Calculated properties

Compound  Symmetry  Theory  Energy of mixing from ZrTe and ZrSe in the P-6m2 structure [meV/atom]
Zr3TeSe2  R32  r2SCAN+rVV10  48.89